- V_N–H complex near the Si3N4/polar GaN interface, 1.2 Å into the amorphous Si3N4 from interface 1, the Ga face, (0001), of GaN against Si3N4: HSE06 (remark: one site in one model; not checked against measurements) H dissociation energy to an interstitial site 1.8 Å into a-Si3N4, EF at the GaN CBM (positive if bound) 0.16 eV